When K2PtCl6-type rubidium hexachlorotitanate is calculated with DFT (LDA), the formation energy per atom is -2.18 eV/atom. In the lab, it shows a formation enthalpy of -1767 kJ/mol.